DFT results

r2SCAN meta-GGA predicts that monoclinic AlSr (space group C2/m) has a density of states within about 0.4 eV of the Fermi level of 0.616 states/eV per atom. rVV10 predicts that an isolated sheet of triclinic AgF12Nb2 (space group P-1) (1 layer) has a density of states within about 0.2 eV of the Fermi level of 0.375 states/eV per atom. rev-vdW-DF2 gives rhombohedral C2V3 (space group R-3c) (remark: doubtful: it includes the strain energy of another functional's geometry) a formation energy of -0.54 eV/atom. r2SCAN+rVV10 gives a tin substitutional on tantalum in 1T-tantalum disulphide (1 in 18) a substitution energy of 2.56 eV. rVV10 gives monoclinic Pt3S7SeSn (space group Cm) a formation energy of -0.45 eV/atom. rev-vdW-DF2 gives a potassium substitutional on strontium in cubic ordered Sr0.125Ca0.875 (space group Fm-3m) (1 in 4) (remark: doubtful: it includes the strain energy of another functional's geometry) a substitution energy of 0.58 eV. PBEsol+DMFT gives rhombohedral sodium manganese trichloride (space group R-3) a largest lasting moment of a d shell in the paramagnet of 4.880 μB and a largest instantaneous moment of a d shell of 4.892 μB. DFT-LDA gives the (010) surface of Pb3SSe2 (space group C2/c) (19.2 Å film) (remark: doubtful: it includes the strain energy of another functional's geometry) a surface energy of 0.54 J/m2. DFT (PBEsol) predicts that the (11-20) surface of Y2SnN (space group R-3m) (5.2 Å film) has a work function of 2.82 eV. HSE06 hybrid DFT gives a neutral barium vacancy (6-fold site) in monoclinic dibarium germanate (space group P2_1/m) (28-atom cell) a mean outward shift of the defect site's first shell of neighbours of 0.002 Å and a largest shift of a host atom of 1.248 Å. SCAN+rVV10 predicts that a (110) film of CaYIr (about 7 Å thick, with Sr for the outermost Ca) has a computed band gap of 0.00 eV. DFT (PBEsol) gives neutral interstitial silver in rhombohedral Ag4Cu3 (space group R3m) (28-atom cell, Ag-rich) a formation energy of 2.09 eV.